First-principles data

Formula, Symmetry, Case, Theory, Remark, Result
Co-Mo compound CoMo, "R3̄m, no. 166", -, EAM (force field), not the ground state, cell volume per atom 14.0 Å3/atom
lanthanum lutetium oxide LaLuO₃, "P3m1, no. 156", -, GGA-PBE, doubtful: it includes the strain energy of another functional's geometry, ΔHf -3.35 eV per atom
magnesium hafnium boride MgHfB₄, "Pmmm, no. 47", -, GGA-PBEsol, -, ΔHf -0.57 eV per atom
lutetium iron oxide Lu₂Fe₂O₅, "Pbam, no. 55", -, PBE+U, -, ΔHf -2.69 eV per atom
lanthanum bismuth iron oxide LaBiFe₂O₆, "R32, no. 155", at p = 7.5 GPa, LAK, -, net magnetic moment μ 0.91 μB per atom
WMoP₂As₂, "Cm, no. 8", "under biaxial strain of +2% in the (100) plane, other dimensions fixed", PET-OMAD-S (machine-learned potential), -, strain-induced change in total energy 13.83 meV/atom; average of the two in-plane principal stresses (tension taken as positive) 6.860 GPa
magnesium zinc sulfide MgZn₃S₄, "Pm, no. 6", -, r²SCAN, -, ΔHf -1.14 eV per atom
In4TeSeS2, P3m1, "+1.5% biaxial strain in the (0001) plane, other dimensions held", PET-MAD-S 1.6+D3(BJ) (machine-learned potential), -, strain-induced change in total energy 3.570 meV/atom; average of the two in-plane principal stresses (tension taken as positive) 1.266 GPa
cobalt nickel silicide CoNiSi₂, "P2₁, no. 4", -, GGA-PBE, -, a-axis lattice constant 4.459 Å; b 4.465 Å; unit-cell edge length c 4.469 Å; ρ_calc 6.487 g/cm³; mean distance to the closest neighbouring atom 2.338 Å; β (conventional cell) 90.29 degrees
HfCoNiSi2, P4/nmm, -, r²SCAN, doubtful: it includes the strain energy of another functional's geometry, ΔHf -0.75 eV per atom
ScGaGeSiO₇, "P1, no. 1", "(001) biaxial strain, ε = -3%", GGA-PBEsol, without LO-TO splitting, highest optical phonon frequency at Γ 1036 cm^-1
manganese bromide MnBr₂, "P4₂/mnm, no. 136", -, rev-vdW-DF2, not the ground state, net magnetic moment μ 1.67 μB per atom